a Si dangling bond (backed by three Si) near the interface of SiO2 on Si(001), 0.8 Å into the Si from interface 2 by DFT (r2SCAN) (remark: one site in one model; the same calculation in HSE06 failed its lab check) -> defect level (0/-1) above EV of silicon 0.58 eV